Computed values

PBEsol predicts that a neutral vacancy on the iron sublattice in Sr3FeN3 (strontium iron nitride) (P6_3/m, hexagonal) (supercell size: 28 atoms, reference: pure elements) has a formation enthalpy of 4.48 eV.
HSE06 gives a neutral vacancy on the palladium sublattice in intermetallic Mg3Y3RhPd2 (P31m, trigonal) (supercell size: 27 atoms, reference: pure elements) (remark: doubtful: it includes the strain energy of another functional's geometry) a formation enthalpy of 2.55 eV.